First-principles data

r2SCAN+rVV10 predicts that C₈H₈N₂O₂ (P1̄) has a heat of formation of -0.3 eV per atom.